formula & space group & system & functional & remark & density of states within about 0.2 eV of the Fermi level [states/eV per atom] \\
\hline
SnTe & R-3m & on the lattice of GeTe & DFT-PBEsol & doubtful & 0.117 \\